Crystal & Space group & Case & Functional & Remark & Surface energy [J/m2] \\
\hline
Mo1 P2 & Cmc2$_1$, No. 36 & (061) facet & r²SCAN+rVV10 & - & 2.02 \\
Co1 Fe4 V1 & P3m1, No. 156 & (0001) facet & DFT-r2SCAN & - & 2.61 \\
Hf3 Ru4 Ta1 & P4/mmm, No. 123 & (103) facet & DFT-r2SCAN & - & 2.51 \\
Mo1 Pt1 & Pmma, No. 51 & (011) facet & DFT-r2SCAN & - & 2.61 \\
ZnSc$_2$S$_4$ thiospinel & - & (310) facet & DFT-r2SCAN & - & 0.75 \\
Rb2Cr2O7 & C2/c & (100) surface, no spin & DFT-r2SCAN & - & 0.15 \\
Co3 Ga2 Mn3 & R3m, No. 160 & (10$\bar{1}$1) facet & DFT-r2SCAN & - & 2.16 \\
L21 Au$_2$HfIn & - & (211) facet & DFT-PBEsol & - & 1.31 \\
Bi2 Ga1 In1 & I$\bar{4}$2d, No. 122 & (102) facet & r²SCAN+rVV10 & - & 0.47 \\
Al1 I3 O9 & P6$_3$, No. 173 & (10$\bar{1}$0) facet & DFT-r2SCAN & - & 0.49 \\
Ca2Mg2As2O & C2/m & (10-1) surface & DFT-r2SCAN & - & 0.71 \\
CuPt-ordered Ga2AsP & R3m & (11-26) surface & r²SCAN+rVV10 & - & 1.11 \\
Ba4 La1 O5 & I4, No. 79 & (100) facet & DFT-r2SCAN & - & 0.52 \\
RuPt7 & Fm-3m & (211) surface & DFT-r2SCAN & - & 2.00 \\
Nd3Co2B2N3 & I4/mmm & (001) surface, no spin & DFT-r2SCAN & - & 1.01 \\
Co2 Fe1 Mn1 & Fm$\bar{3}$m, No. 225 & (100) facet & DFT-r2SCAN & - & 2.60 \\
chalcopyrite MgSnAs$_2$ & I$\bar{4}$2d, No. 122 & (100) facet & r²SCAN+rVV10 & - & 0.84 \\
Ca1 Pb3 & Pm$\bar{3}$m, No. 221 & (100) facet & DFT-r2SCAN & - & 0.49 \\
Li1 N1 O3 & R$\bar{3}$c, No. 167 & (10$\bar{1}$4) facet & r²SCAN+rVV10 & - & 0.33 \\
Ca3 H2 Sn1 & Cmcm, No. 63 & (110) facet & DFT-r2SCAN & - & 0.69 \\
Mn3Pd7 & C2/m & (110) surface & DFT-r2SCAN & - & 1.76 \\
Sc3CuAl3Si2 & P-62m & (21-30) surface & DFT-r2SCAN & - & 1.45 \\
Cd5Te4S & Imm2 & (152) surface & r²SCAN+rVV10 & - & 0.39 \\
Ca2 O4 Pb1 & Pbam, No. 55 & (101) facet & DFT-r2SCAN & - & 1.05 \\
HoIrSi2 & Cmcm & (100) surface & DFT-r2SCAN & - & 1.66 \\
Pb2ZrTiO6 & P4mm & (110) surface & DFT-r2SCAN & - & 0.94 \\
Ba6 O8 Zr1 & Fm$\bar{3}$m, No. 225 & (100) facet & r²SCAN+rVV10 & - & 0.58 \\
N3 Y2 Zr2 & R$\bar{3}$m, No. 166 & (01$\bar{1}$8) facet & DFT-r2SCAN & - & 1.14 \\
Ba8 In8 O19 & Cm, No. 8 & (001) facet & DFT-r2SCAN & may be polar & 1.03 \\
Al1 Ge3 Y2 & Pnma, No. 62 & (100) facet & DFT-PBEsol & - & 0.97 \\
Cu1 Li2 Sn2 & I4$_1$/amd, No. 141 & (105) facet & r²SCAN+rVV10 & - & 0.98 \\
Li3Ni7P4 & C2/m & (112) surface, no spin & DFT-r2SCAN & - & 1.39 \\